At the transition-state theory on optB88-vdW//r²SCAN+rVV10 level, WOCl4 adsorbed on a full inhibitor layer of butanethiol (bound by BuSH → C4H9S* + ½ H2; 6.1 per nm²), less one molecule per cell, on bare W(110) (1.48 nm² cell) (remark: not checked against measurements; it binds more strongly between the inhibitors; the adsorbed precursor is ionized, so this holds only at about one per cell; the reference layer relaxed to a lower form; with estimated vibrations) shows an E_a(molecular desorption, 400 °C) in the Arrhenius rate law of 1.60 eV, a log10 of the rate constant for non-dissociative desorption in s⁻¹ at 250 °C of 1.2, a log10 of the rate constant for non-dissociative desorption in s⁻¹ at 400 °C of 4.7 and a log10 of the rate constant for non-dissociative desorption in s⁻¹ at 550 °C of 6.9.
According to optB88-vdW//r²SCAN+rVV10, the reaction MoCl5 → MoCl4* + Cl* at a full inhibitor layer of aniline (bound by aniline → C6H6N* + ½ H2; 4.0 per nm²) on Ru(0001), with a quarter layer of O in hcp hollows (2×2) (1.76 nm² cell) (remark: not checked against measurements) has a reaction energy before product desorption, relative to the separated reactants of -0.99 eV.
At the transition-state theory on r²SCAN+rVV10 level, HfCl4 adsorbed on a full inhibitor layer of aniline (bound by aniline → aniline*; 3.3 per nm²) on a-HfO2 surface covered with fluorine at 6.7 atoms/nm² (simulation cell cross-section 1.19 nm²) (remark: not checked against measurements; one patch of a glass that a learned potential made; the slab has a lower form; with estimated vibrations) shows an E_a(molecular desorption, 250 °C) in the Arrhenius rate law of 0.44 eV, a log10 of the pre-exponential factor for molecular desorption in s⁻¹ at 250 °C of 16.5, a log10 of the rate constant for non-dissociative desorption in s⁻¹ at 150 °C of 11.2, a log10 of the rate constant for non-dissociative desorption in s⁻¹ at 250 °C of 12.3 and a log10 of the rate constant for non-dissociative desorption in s⁻¹ at 350 °C of 12.9.
At the rev-vdW-DF2//r²SCAN+rVV10 level, the reaction [C4H9S]* + ZrCp(NMe2)3 → NMe2* + [C4H9S]Zr(C5H5)(NMe2)2 (ZrCp(NMe2)3 = (cyclopentadienyl)tris(dimethylamido)zirconium) at a full inhibitor layer of butanethiol (bound by BuSH → C4H9S* + ½ H2; 5.6 per nm²) on bare TiN(100) (1.78 nm² cell) (remark: not checked against measurements; a structure isn't fully relaxed; from a constrained structure, not a true saddle; the reference layer relaxed to a lower form) shows a transition-state energy relative to the separated reactants of 7.33 eV and an activation energy from the adsorbed state of 7.82 eV.
At the transition-state theory on rev-vdW-DF2//r²SCAN+rVV10 level, dicarbonyl(cyclopentadienyl)cobalt adsorbed on bare (110) face of molybdenum (simulation cell cross-section 1.12 nm²) (remark: this method missed its lab check on desorption; a structure isn't fully relaxed; the adsorbed molecule has a nearly broken bond) shows an E_a(molecular desorption, 250 °C) in the Arrhenius rate law of 4.52 eV, a log10 of the rate constant for non-dissociative desorption in s⁻¹ at 150 °C of -33.9, a log10 of the rate constant for non-dissociative desorption in s⁻¹ at 250 °C of -23.6, a log10 of the rate constant for non-dissociative desorption in s⁻¹ at 350 °C of -16.6 and a log10 of the rate constant for non-dissociative desorption in s⁻¹ at 450 °C of -11.6.
At the transition-state theory on ωB97M-V//r²SCAN+rVV10 level, the reaction Ru(PhEt)(Et-chd) → Ru(PhEt)* + Et-chd (Ru(PhEt)(Et-chd) = (1-ethyl-1,4-cyclohexadiene)(ethylbenzene)ruthenium) on amorphous Si3N4 bearing 4.3 fluorine atoms and 4.3 NH groups per square nanometer (1.16 nm² slab cell, gas phase at 10 Pa) (remark: r2SCAN+rVV10 missed its lab check on sticking probabilities; a higher saddle may lie on the way; a lower path may exist; an approximate top, which may be no true saddle; crowded by its periodic images; its edge-sharing tetrahedra may be unusually reactive; one patch of a glass that a learned potential made; the slab has a lower form) shows a log10(net TOF / s⁻¹) at 150 °C, without competing reactions of -13.5, a log10(net TOF / s⁻¹) at 250 °C, without competing reactions of -11.0, a log10(net TOF / s⁻¹) at 350 °C, without competing reactions of -9.4 and a log10(net TOF / s⁻¹) at 450 °C, without competing reactions of -8.1.
At the optB88-vdW//r²SCAN+rVV10 level, tetrakis(ethylmethylamido)hafnium adsorbed on 4H-SiC(0001) surface with one OH group bonded to each topmost Si (simulation cell cross-section 1.80 nm²) (remark: not checked against measurements; on the hexagonally stacked one of this polytype's two terraces) shows an adsorption energy of the intact molecule, negative when bound of -1.05 eV.
At the transition-state theory on optB88-vdW//r²SCAN+rVV10 level, SiH3(NSi2H6) adsorbed on a full inhibitor layer of aniline (bound by aniline → C6H6N* + ½ H2; 5.4 per nm²), less one molecule per cell, on bare (111) face of copper (1.48 nm² slab cell, gas phase at 10 Pa) (remark: not checked against measurements; with estimated vibrations) shows a base-10 logarithm of the equilibrium fractional coverage of the intact adsorbate at 250 °C, without reactions of -7.9.
According to rev-vdW-DF2//r²SCAN+rVV10, the reaction [C4H12NSi]* + Mo(MeCp)(CO)2(NO) → [C4H12NSi]Mo(MeCp)(CO)(NO)* + CO (Mo(MeCp)(CO)2(NO) = dicarbonyl(methylcyclopentadienyl)(nitrosyl)molybdenum) at a full inhibitor layer of bis(dimethylamino)dimethylsilane (bound by SiMe2(NMe2)2 + H* → SiC4H12N* + C2H7N; 2.1 per nm²), less one molecule per cell, on amorphous SiO2 surface with an OH density of 4.1 nm⁻² (simulation cell cross-section 1.45 nm²) (remark: not checked against measurements; one patch of a glass that a learned potential made; the reference layer relaxed to a lower form; the slab has a lower form) has a reaction energy before product desorption, relative to the separated reactants of 1.10 eV and a reaction energy from the separated reactants to the separated products of 1.11 eV.